1. AlSiCN [Pmn21], temperature: 300, grain: 20: Boltzmann equation in PET-MAD, on a structure that the potential relaxed and DFT didn't directionally averaged lattice contribution to the thermal conductivity at room temperature (MLFF + BTE) 223.60 W m-1 K-1, MLIP-BTE lattice thermal conductivity κ_L in the best-conducting direction at room temperature 249.23 W m-1 K-1, lowest principal lattice thermal conductivity (LTC) at room temperature from a phonon BTE calculation with a machine learning potential (MLP) 204.58 W m-1 K-1, anisotropy factor κ_lat(max)/κ_lat(min) at room temperature from the BTE with MLIP force constants 1.22, orientation-averaged phonon thermal conductivity at room temperature excluding phonon-isotope scattering (BTE with MLIP force constants) 228.57 W m-1 K-1, mean ratio of phonon linewidth to phonon frequency at room temperature from the Boltzmann equation with MLIP force constants 0.21 %
2. Fe2O4B warwickite [No. 14]: r2SCAN+U+rVV10 net magnetic moment μ 0.0 μB/atom
3. Ru6CaP4 [No. 187]: r2SCAN shear modulus of elasticity 108 GPa, elastic modulus (E) 282 GPa
4. yttrium orthoborate [No. 63]: a photodiode's simulation (drift-diffusion, with HSE06's gap and AMSET on r2SCAN's bands) QE at 193 nm 0.00 %